Q: What does r²SCAN give for monoclinic Be3CuSe2Te2 (C2)?
A: The V/N is 20.5 Å^3/atom.

Q: What does HSE give for tetragonal SrReSi (P4/nmm)?
A: The V/N is 23.9 Å^3/atom.